Computed values

r2SCAN gives titanium orthosilicate (P2) (+1.5% uniaxial strain along [010]) a computed band gap of 4.5 eV. PBE gives ordered Al0.75In0.25As (P-43m) (+0.5% uniaxial strain along [110]) a lowest optical phonon at the zone centre (negative if imaginary) of 68.80 cm⁻¹.